Formula, Space group, Method, Result
AgTa3S6, P63/mcm, DFT-r2SCAN, Ag 4d projected DOS at the Fermi level (states/eV per Ag atom) 0.15; Ta 5d projected DOS at the Fermi level (states/eV per Ta atom) 1.10; S 3p projected DOS at the Fermi level (states/eV per S atom) 0.14
Hf2Ni3AgAl2, "P3m1, No. 156", DFT-r2SCAN, Hf 5d projected DOS at the Fermi level (states/eV per Hf atom) 0.42; Ni 3d projected DOS at the Fermi level (states/eV per Ni atom) 0.19; Ag 4d projected DOS at the Fermi level (states/eV per Ag atom) 0.038; Al 3p projected DOS at the Fermi level (states/eV per Al atom) 0.19
YZn2In, "Pmma, No. 51", DFT-r2SCAN, Y 4d projected DOS at the Fermi level (states/eV per Y atom) 0.65; Zn 3d projected DOS at the Fermi level (states/eV per Zn atom) 0.009; In 5s projected DOS at the Fermi level (states/eV per In atom) 0.086; In 5p projected DOS at the Fermi level (states/eV per In atom) 0.26
Y2FeSi2, C2/m, DFT-r2SCAN, Y 4d projected DOS at the Fermi level (states/eV per Y atom) 0.51; Fe 3d projected DOS at the Fermi level (states/eV per Fe atom) 0.65; Si 3p projected DOS at the Fermi level (states/eV per Si atom) 0.12
Ca2Sn2As3, C2/m, r²SCAN+rVV10, Ca 3d projected DOS at the Fermi level (states/eV per Ca atom) 0.078; Sn 5s projected DOS at the Fermi level (states/eV per Sn atom) 0.099; Sn 5p projected DOS at the Fermi level (states/eV per Sn atom) 0.20; As 4s projected DOS at the Fermi level (states/eV per As atom) 0.026; As 4p projected DOS at the Fermi level (states/eV per As atom) 0.16
YPt2In3, "P6/mmm, No. 191", DFT-r2SCAN, Y 4d projected DOS at the Fermi level (states/eV per Y atom) 0.61; Pt 5d projected DOS at the Fermi level (states/eV per Pt atom) 0.26; In 5s projected DOS at the Fermi level (states/eV per In atom) 0.033; In 5p projected DOS at the Fermi level (states/eV per In atom) 0.28
Nb3V4Sn2, "P-3m1, No. 164", DFT-r2SCAN, Nb 4d projected DOS at the Fermi level (states/eV per Nb atom) 0.47; V 3d projected DOS at the Fermi level (states/eV per V atom) 0.53; Sn 5s projected DOS at the Fermi level (states/eV per Sn atom) 0.013; Sn 5p projected DOS at the Fermi level (states/eV per Sn atom) 0.062
Hf3Zr13, Amm2, DFT-r2SCAN, Hf 5d projected DOS at the Fermi level (states/eV per Hf atom) 0.53; Zr 4d projected DOS at the Fermi level (states/eV per Zr atom) 0.67
Pt2B, "Fddd, No. 70", DFT-r2SCAN, Pt 5d projected DOS at the Fermi level (states/eV per Pt atom) 0.23; B 2p projected DOS at the Fermi level (states/eV per B atom) 0.15
YIrGe, "Pnma, No. 62", DFT-r2SCAN, Y 4d projected DOS at the Fermi level (states/eV per Y atom) 0.34; Ir 5d projected DOS at the Fermi level (states/eV per Ir atom) 0.31; Ge 4s projected DOS at the Fermi level (states/eV per Ge atom) 0.027; Ge 4p projected DOS at the Fermi level (states/eV per Ge atom) 0.20
V7Ir, I4/mmm, DFT-r2SCAN, V 3d projected DOS at the Fermi level (states/eV per V atom) 0.85; Ir 5d projected DOS at the Fermi level (states/eV per Ir atom) 0.16
Mo2Ga5, "P4/mbm, No. 127", DFT-r2SCAN, Mo 4d projected DOS at the Fermi level (states/eV per Mo atom) 1.13; Ga 4s projected DOS at the Fermi level (states/eV per Ga atom) 0.020; Ga 4p projected DOS at the Fermi level (states/eV per Ga atom) 0.15
Pd6Ag2Au, "Fmmm, No. 69", DFT-r2SCAN, Pd 4d projected DOS at the Fermi level (states/eV per Pd atom) 1.21; Ag 4d projected DOS at the Fermi level (states/eV per Ag atom) 0.097; Au 5d projected DOS at the Fermi level (states/eV per Au atom) 0.33
YBiRuO6, "P-31c, No. 163", DFT-r2SCAN, Y 4d projected DOS at the Fermi level (states/eV per Y atom) 0.023; Bi 6s projected DOS at the Fermi level (states/eV per Bi atom) 0.096; Bi 6p projected DOS at the Fermi level (states/eV per Bi atom) 0.011; Ru 4d projected DOS at the Fermi level (states/eV per Ru atom) 0.59; O 2p projected DOS at the Fermi level (states/eV per O atom) 0.21
La2IrGe2, "C2/m, No. 12", DFT-r2SCAN, La 5d projected DOS at the Fermi level (states/eV per La atom) 0.70; La 4f projected DOS at the Fermi level (states/eV per La atom) 0.080; Ir 5d projected DOS at the Fermi level (states/eV per Ir atom) 0.55; Ge 4s projected DOS at the Fermi level (states/eV per Ge atom) 0.021; Ge 4p projected DOS at the Fermi level (states/eV per Ge atom) 0.42
CoRh2, P4/nmm, DFT-r2SCAN, Co 3d projected DOS at the Fermi level (states/eV per Co atom) 1.00; Rh 4d projected DOS at the Fermi level (states/eV per Rh atom) 1.07
Ti2Mn4Zn3C3, C2/c, DFT-r2SCAN, Ti 3d projected DOS at the Fermi level (states/eV per Ti atom) 0.70; Mn 3d projected DOS at the Fermi level (states/eV per Mn atom) 0.47; Zn 3d projected DOS at the Fermi level (states/eV per Zn atom) 0.008; C 2p projected DOS at the Fermi level (states/eV per C atom) 0.032
Nb2As, Pnma, DFT-r2SCAN, Nb 4d projected DOS at the Fermi level (states/eV per Nb atom) 0.69; As 4s projected DOS at the Fermi level (states/eV per As atom) 0.017; As 4p projected DOS at the Fermi level (states/eV per As atom) 0.088
Hf5Rh4Pd, "P4/mmm, No. 123", DFT-r2SCAN, Hf 5d projected DOS at the Fermi level (states/eV per Hf atom) 0.72; Rh 4d projected DOS at the Fermi level (states/eV per Rh atom) 0.54; Pd 4d projected DOS at the Fermi level (states/eV per Pd atom) 0.23
Zr2NbGe6, "C222, No. 21", DFT-r2SCAN, Zr 4d projected DOS at the Fermi level (states/eV per Zr atom) 0.51; Nb 4d projected DOS at the Fermi level (states/eV per Nb atom) 0.59; Ge 4s projected DOS at the Fermi level (states/eV per Ge atom) 0.018; Ge 4p projected DOS at the Fermi level (states/eV per Ge atom) 0.13
La4Mg3In, "R-3m, No. 166", DFT-r2SCAN, La 5d projected DOS at the Fermi level (states/eV per La atom) 1.59; La 4f projected DOS at the Fermi level (states/eV per La atom) 0.14; In 5s projected DOS at the Fermi level (states/eV per In atom) 0.023; In 5p projected DOS at the Fermi level (states/eV per In atom) 0.68
CeMoN3, "Pnma, No. 62", DFT-r2SCAN, Ce 5d projected DOS at the Fermi level (states/eV per Ce atom) 0.072; Ce 4f projected DOS at the Fermi level (states/eV per Ce atom) 1.28; Mo 4d projected DOS at the Fermi level (states/eV per Mo atom) 0.78; N 2p projected DOS at the Fermi level (states/eV per N atom) 0.12
RuZn3, "Pm-3m, No. 221", DFT-r2SCAN, Ru 4d projected DOS at the Fermi level (states/eV per Ru atom) 0.79; Zn 3d projected DOS at the Fermi level (states/eV per Zn atom) 0.008
Ca2Ir3CuGe4, "P-4m2, No. 115", DFT-r2SCAN, Ca 3d projected DOS at the Fermi level (states/eV per Ca atom) 0.42; Ir 5d projected DOS at the Fermi level (states/eV per Ir atom) 0.59; Cu 3d projected DOS at the Fermi level (states/eV per Cu atom) 0.13; Ge 4s projected DOS at the Fermi level (states/eV per Ge atom) 0.049; Ge 4p projected DOS at the Fermi level (states/eV per Ge atom) 0.43
Rb3U2NpS6, C2/m, r²SCAN+rVV10, U 6d projected DOS at the Fermi level (states/eV per U atom) 0.045; U 5f projected DOS at the Fermi level (states/eV per U atom) 0.50; Np 6d projected DOS at the Fermi level (states/eV per Np atom) 0.042; Np 5f projected DOS at the Fermi level (states/eV per Np atom) 0.048; S 3p projected DOS at the Fermi level (states/eV per S atom) 0.018
BaAu6Sb2, "P4/mmm, No. 123", DFT-r2SCAN, Ba 5d projected DOS at the Fermi level (states/eV per Ba atom) 0.25; Au 5d projected DOS at the Fermi level (states/eV per Au atom) 0.069; Sb 5s projected DOS at the Fermi level (states/eV per Sb atom) 0.026; Sb 5p projected DOS at the Fermi level (states/eV per Sb atom) 0.34
Ca3Au7Sn2Ge2, "Imm2, No. 44", DFT-r2SCAN, Ca 3d projected DOS at the Fermi level (states/eV per Ca atom) 0.32; Au 5d projected DOS at the Fermi level (states/eV per Au atom) 0.097; Sn 5s projected DOS at the Fermi level (states/eV per Sn atom) 0.080; Sn 5p projected DOS at the Fermi level (states/eV per Sn atom) 0.38; Ge 4s projected DOS at the Fermi level (states/eV per Ge atom) 0.046; Ge 4p projected DOS at the Fermi level (states/eV per Ge atom) 0.43
Sc4Ni2In5, "P2/m, No. 10", DFT-r2SCAN, Sc 3d projected DOS at the Fermi level (states/eV per Sc atom) 0.74; Ni 3d projected DOS at the Fermi level (states/eV per Ni atom) 0.28; In 5s projected DOS at the Fermi level (states/eV per In atom) 0.040; In 5p projected DOS at the Fermi level (states/eV per In atom) 0.34
La4Ir7Ge6, Im-3m, DFT-r2SCAN, La 5d projected DOS at the Fermi level (states/eV per La atom) 0.51; La 4f projected DOS at the Fermi level (states/eV per La atom) 0.038; Ir 5d projected DOS at the Fermi level (states/eV per Ir atom) 0.40; Ge 4s projected DOS at the Fermi level (states/eV per Ge atom) 0.034; Ge 4p projected DOS at the Fermi level (states/eV per Ge atom) 0.25
MgRhSn3, "C2/m, No. 12", DFT-r2SCAN, Rh 4d projected DOS at the Fermi level (states/eV per Rh atom) 0.25; Sn 5s projected DOS at the Fermi level (states/eV per Sn atom) 0.046; Sn 5p projected DOS at the Fermi level (states/eV per Sn atom) 0.33
HfRh6Ge4, "P-6m2, No. 187", DFT-r2SCAN, Hf 5d projected DOS at the Fermi level (states/eV per Hf atom) 0.49; Rh 4d projected DOS at the Fermi level (states/eV per Rh atom) 0.44; Ge 4s projected DOS at the Fermi level (states/eV per Ge atom) 0.041; Ge 4p projected DOS at the Fermi level (states/eV per Ge atom) 0.14
Ti8MoSb2, Immm, DFT-r2SCAN, Ti 3d projected DOS at the Fermi level (states/eV per Ti atom) 0.75; Mo 4d projected DOS at the Fermi level (states/eV per Mo atom) 0.26; Sb 5s projected DOS at the Fermi level (states/eV per Sb atom) 0.008; Sb 5p projected DOS at the Fermi level (states/eV per Sb atom) 0.058